First-principles data

[r²SCAN shifted to the HSE06 gap] CsNaOsO4 (space group I-4, no. 82): refractive index at 589 nm (across c) = 1.89, refractive index at 589 nm (along c) = 1.68
[DFT-r2SCAN] CuBS2 (space group P21): electron mass (at 10° from a) = 0.57 m_e, electron mass (along b) = 0.88 m_e, electron mass (at 10° from the normal to the ab plane) = 2.9 m_e
[DFT-r2SCAN] PdCu2 (space group C2/m, no. 12): plasma frequency = 6.14 eV, rms Fermi velocity = 7.69 ×10⁵ m/s, resistivity times mean free path = 10.8 ×10⁻¹⁶ Ω m², lowest plasma frequency = 5.83 eV, highest plasma frequency = 6.50 eV, resistivity times mean free path along best axis = 9.70 ×10⁻¹⁶ Ω m²
[r²SCAN+rVV10] C16H8F4N2S2 (space group P21/c): electron mass (along a) = 2.0 m_e, electron mass (along b) = 9.4 m_e
[DFT-r2SCAN] BaCaMg2Au4 (space group R-3m, no. 166): nearest neighbours (Mg–Au) = 2.76 Å, nearest neighbours (Ca–Au) = 3.00 Å, nearest neighbours (Ba–Au) = 3.44 Å
[DFT-HSE06] RbLiMgS2 (space group I-4m2): theoretical band gap = 4.23 eV
[r²SCAN+U+rVV10] CoCl2·6H2O (space group C2/m, no. 12): largest spin moment within a sphere = 2.62 μB
[DFT-r2SCAN] ScAl2Ge (space group P4/mmm, no. 123): reflectance (450 nm) = 64 %, reflectance (550 nm) = 67 %, reflectance (633 nm) = 66 %, reflectance (650 nm) = 66 %